Computed values

1. free-standing Hf0.5Zr0.5O2 slab (parent phase: tetragonal P42/nmc, orientation: (112), cation layers: 8), indexed on a 3.6 × 3.6 × 5.2 Å cell, Hf and Zr in alternate planes, with 1 HF taken up on each face per 37 Å² cell: r2SCAN+rVV10 (remark: not checked against measurements; it may have no barrier to the lower form; sensitive to the arrangement of H; only metastable) cation Bader charge averaged over cation layer 1 (layer 1 at the face with the higher vacuum level) 2.66 e, cation Bader charge averaged over cation layer 2 (layer 1 at the face with the higher vacuum level) 2.65 e, cation Bader charge averaged over cation layer 3 (layer 1 at the face with the higher vacuum level) 2.69 e, cation Bader charge averaged over cation layer 4 (layer 1 at the face with the higher vacuum level) 2.67 e, cation Bader charge averaged over cation layer 5 (layer 1 at the face with the higher vacuum level) 2.68 e, cation Bader charge averaged over cation layer 6 (layer 1 at the face with the higher vacuum level) 2.69 e
2. bare Ru(0001) slab, full inhibitor layer of acetone (bound by acetone → C3H5O* + ½ H2), 1.57 nm² cell, 4.4 molecules per nm²: rev-vdW-DF2//r2SCAN+rVV10 (remark: r2SCAN+rVV10 missed its lab check on layers' densities and losses) average energy change of the reaction per molecule -0.90 eV, adsorption reaction energy of the weakest-bound molecule in the layer (negative = exothermic) -0.62 eV
3. substitutional defect Rh_Pt in an unsupported 1T-PtSe2 sheet one monolayer thick: r2SCAN+rVV10 with spin–orbit coupling (remark: such values missed their lab check) transition level ε(+/0) measured from the VBM -0.29 eV, transition level ε(+/0) measured down from the CBM 1.68 eV, (+1/0) charge transition level relative to the vacuum level -6.04 eV, transition level ε(0/-) measured from the VBM 0.41 eV, transition level ε(0/-) measured down from the CBM 0.99 eV, (0/-1) charge transition level relative to the vacuum level -5.34 eV
4. (101) surface of α-cristobalite SiO2 with a single-silanol density of 4.9 nm⁻², etch step (*O)3Si(CF3) + HF(g) → (*O)3SiF + CHF3(g) (HF replacing CF3), 1.63 nm² cell: HSE06-D3(BJ)//r2SCAN+rVV10 (remark: not checked against measurements) reactant adsorption energy (negative if bound) -0.66 eV, ΔE_rxn with reactants and products at infinite separation -1.80 eV, ΔE (separated reactants → adsorbed products) -2.03 eV, energy required to desorb the volatile reaction product 0.22 eV
5. dissociation of adsorbed SiF2N(CH3)2 into adsorbed N(CH3)2 and adsorbed SiF2 on the Ru/Si-terminated (110) surface of CsCl-type RuSi: harmonic transition-state theory on rev-vdW-DF2 (remark: this method missed its lab check on barriers) log10(k_1/s⁻¹), forward step, T = 200 °C 2.6, log10(k_1/s⁻¹), forward step, T = 300 °C 4.6, log10(k_1/s⁻¹), forward step, T = 400 °C 6.0, base-10 logarithm of the per-site reverse rate constant in s⁻¹ at 300 °C and unit coverages 11.0
6. gaseous AlMe(nPr), name: methyl(propyl)aluminium: B2GP-PLYP-D3(BJ)//ωB97X-D3(BJ) first adiabatic ionization energy 5.89 eV
7. amorphous Ga-Zn-O with Ga:Zn = 1:5, Zn atom (neighbours O at 1.90, 1.91, 1.96 and 2.03 Å; nearest metal Zn at 2.81 Å; 4.6 Å from the defect) at an O vacancy (charge +1; the missing O was bonded to 2 Ga and 1 Zn; nearest metals Ga at 1.8 Å, Ga at 2.0 Å, Zn at 2.6 Å, Zn at 3.0 Å and Zn at 3.4 Å): HSE06 on r2SCAN geometries (remark: a learned potential made the glass; this form is never the stable one in HSE06) integrated s spin density within the atom's PAW sphere 0.004 electrons, α minus β p-electron population in the atom's PAW sphere 0.006 electrons, d-orbital spin population in the atom's PAW sphere 0.003 electrons
8. Ru-doped Σ13 (510)[001] symmetric tilt grain boundary in fcc Cu, one solute atom per 0.98 nm²: RPBE (remark: only its sign in r2SCAN was checked against measurements) Rice-Wang strengthening energy per solute atom (positive = strengthening, negative = embrittling), solute in its most stable site on either fracture surface -0.01 eV
9. Al-terminated θ-CuAl2(110) / 4 atomic planes of bcc Ta(110) / Al-terminated θ-CuAl2(110) junction, listed from the bottom up, matched at 4:10:4 surface cells, strained by up to 1.8%, each crystal's close-packed rows turned from the last one's by 3° then 3°: GGA-PBEsol (remark: the same calculation in r2SCAN missed its lab check; an idealized interface; a layer is distorted or partly rebuilt; a lower structure may exist) Dupré work of adhesion W_A between Ta and the CuAl2 on top of it 3.25 J m-2
10. hydroxylated rutile SnO2(110), with 4.7 terminal OH and 4.7 bridging OH per nm², Hf atom (in Cl3Hf; bonded to 3 Cl, and to 2 O of the surface) of the adsorbed product of the step O-H* + HfCl4 → O-HfCl3* + HCl, coverage 0.78 per nm²: HSE06 ΔSCF on r2SCAN+rVV10 geometries (remark: not checked against measurements; the product may have lower forms; less sure for a transition metal in a compound) hafnium 4f7/2 core-electron binding energy shift (ΔCEBE) from Hf bonded to 4 Cl in gaseous HfCl4 -2.26 eV
11. amorphous In-Ga-Zn oxide (In:Ga:Zn = 4:1:1), O atom (bonded to 3 In and 1 Zn; to 2 In and 1 Zn without the defect; 3.86 Å from the defect) at an O vacancy holding one H (charge +1; as H on metal; the missing O was bonded to 3 In and 1 Zn; nearest metals Zn at 1.9 Å, In at 2.1 Å, In at 2.2 Å, In at 2.4 Å and In at 3.6 Å): HSE06 on r2SCAN geometries (remark: such values missed their lab check; a learned potential made the glass) ¹⁷O quadrupolar coupling constant C_Q -1.85 MHz
12. zincblende AlP in F-43m, Ru atom occupying an Al lattice site: HSE (remark: less sure for a partly filled d or f shell) transition level ε(+/0) measured from the VBM 1.13 eV, transition level ε(+/0) measured down from the CBM 1.15 eV, transition level ε(0/-) measured from the VBM 1.81 eV, transition level ε(0/-) measured down from the CBM 0.48 eV
13. a-Al2O3 with a surface OH coverage of 7.2 per nm², reaction O-H* + Hf(NMe2)4 → O-Hf(NMe2)3* + HNMe2 (Hf(NMe2)4 = tetrakis(dimethylamido)hafnium) at a full inhibitor layer of (dimethylamino)trimethylsilane (bound by SiMe3(NMe2) + H* → SiC3H9* + C2H7N; 2.7 per nm²), 1.11 nm² cell, gas at 10 Pa: transition-state theory on optB88-vdW//r2SCAN+rVV10 (remark: not checked against measurements; one patch of a glass that a learned potential made; the slab has a lower form; with estimated vibrations) Arrhenius activation energy referenced to the adsorbed state at 250 °C 1.90 eV, log10 of the first-order rate constant for reaction of the adsorbed species, in s⁻¹, at 250 °C -8.4, log10(k_rev/s⁻¹) at 250 °C 8.6, log10 of the reaction probability at 250 °C -18.4
14. second transition state in the aqueous cleavage of the Si-O bond of Si(CH3)(OH)2-OSi(OH)3 (a cluster model of a low-k organosilicate) by HF, 3 further explicit waters, etchant at 1 mol/L, associative path; at this point: Si-O breaks and H transfer: B3LYP-D4/C-PCM Si(central)–O(leaving) bond length 1.879 angstrom, imag. freq. (abs. value) 298 cm⁻¹
15. Y-doped tetragonal (P42/nmc) Hf0.5Zr0.5O2 with Y on 6.25% of cation sites and compensating vacancies on 1.56% of O sites, clamped to the polar phase's (111) plane at 0% biaxial strain, in its own lowest orientation, one quasi-random Hf15Zr15Y2O63 cell: r2SCAN+rVV10 Q_Bader(Y), mean 2.26 e, Q_Bader(Hf), mean 2.73 e, Q_Bader(Zr), mean 2.70 e, Q_Bader(O), mean -1.36 e
16. amorphous InGaZnO_x (In/Ga/Zn molar ratio 3/1/2), Zn atom (bonded to 4 O at 1.92 to 2.02 Å), defect-free, quenched sample 2: r²SCAN (remark: such values missed their lab check; a learned potential made the glass) zinc-67 quadrupolar coupling C_Q 11.1 MHz, EFG tensor asymmetry 0.29
17. amorphous Si3N4 surface with 4.3 NH2 nm⁻² and 4.3 NH nm⁻², bis(ethylcyclopentadienyl)ruthenium adsorbed on a full inhibitor layer of 2,2,6,6-tetramethyl-3,5-heptanedione (enol) (bound by Hthd + NH2* → C11H19O2* + NH3; 1.7 per nm²), 1.16 nm² cell: transition-state theory on r2SCAN+rVV10 (remark: not checked against measurements; one patch of a glass that a learned potential made; the slab has a lower form; with estimated vibrations) Arrhenius activation energy for molecular desorption (250 °C) 0.67 eV, log₁₀ of the Arrhenius prefactor for desorption of the intact molecule, in s⁻¹, at 250 °C 18.2, log10 k_des (k_des in s⁻¹) for desorption of the intact molecule at 150 °C 10.2, log10 k_des (k_des in s⁻¹) for desorption of the intact molecule at 250 °C 11.8, log10 k_des (k_des in s⁻¹) for desorption of the intact molecule at 350 °C 12.8
18. CNH2 adspecies on the Si termination of tetragonal WSi2(112): rev-vdW-DF2 sum of net atomic Bader charges over the adsorbate -1.42 e, work-function difference between the surface with and without the adsorbate, one adsorbate per 1.24 nm² -0.35 eV, highest adsorbate normal-mode frequency (harmonic approximation) 3498 cm⁻¹
19. the aqueous cleavage of the Ta-O bond of TaO(OH)2-OTaO(OH)2 (a cluster model of Ta2O5) by OH⁻, 3 further explicit waters, etchant at 1 mol/L, hydrolysis: ωB97M-V/C-PCM//B3LYP-D4 (remark: this method missed its lab check; includes the metal's uptake of water; the metal may hold too few waters; forms with a further bridge, which can be much lower, were left out) Gibbs free energy of association of the separated reactants into the reactant complex at 25 °C -175.0 kJ mol⁻¹, relative Gibbs free energy of the Ta–O cleavage TS at 25 °C (separated reactants = 0) -82.8 kJ mol⁻¹, ΔG of the product complex vs. separated reactants (25 °C) -76.8 kJ mol⁻¹
20. the reactant complex of the gas-phase reaction Ru(dmbd)(CO)2 + C6H5OH → RuH(OC6H5)(dmbd)(CO)2, singlet; second reactant: a molecular model of a phenolic hydroxyl; surface modeled: an oxidised carbon mask, or a resist; dmbd: 2,3-dimethylbutadiene: ωB97M-V//ωB97X-D3(BJ) (remark: not checked against measurements) relative enthalpy at 298 K (vs. separated reactants) -74.8 kJ mol⁻¹
21. an isolated pair of neutral Rh and Os atoms, lowest electronic state found, classical scattering by the repulsive part of the potential, Rh striking Os at rest, by laboratory energy: scalar-relativistic r2SCAN (remark: not checked against measurements) nuclear stopping cross section at 154 eV 338 eV Å², nuclear stopping cross section at 462 eV 696 eV Å², nuclear stopping cross section at 1541 eV 1400 eV Å², nuclear stopping cross section at 4623 eV 2380 eV Å²
22. Co at the coincidence interface of Cu(111) with β-Si3N4(0001), substituting on the most open Cu site, one solute atom per 0.50 nm², matched at 9:1 surface cells, rotated by 0°, Si3N4 strained by -0.3% and -0.3%: r²SCAN (remark: not checked against measurements; an idealized interface, with no sites tried inside the Si3N4) ΔE_seg (bulk Cu substitutional reference, negative = exothermic segregation) 0.11 eV
23. amorphous InGaZnO_x (In/Ga/Zn molar ratio 2/2/1), Ga atom (bonded to 4 O at 1.78 to 1.90 Å), defect-free, quenched sample 4: HSE06 on r2SCAN geometries (remark: such values missed their lab check; a learned potential made the glass) nuclear quadrupole coupling constant C_Q of ⁷¹Ga -27.0 MHz
24. tetragonal ZrO2, Rh atom occupying a Zr lattice site: r2SCAN with HSE06 band edges (remark: less sure for a partly filled d or f shell; the host's gap may be too narrow) transition level ε(0/-) measured from the VBM 2.75 eV, transition level ε(0/-) measured down from the CBM 2.96 eV, transition level ε(-/3-) measured from the VBM 3.71 eV, transition level ε(-/3-) measured down from the CBM 1.99 eV, transition level ε(3-/5-) measured from the VBM 4.82 eV, transition level ε(3-/5-) measured down from the CBM 0.89 eV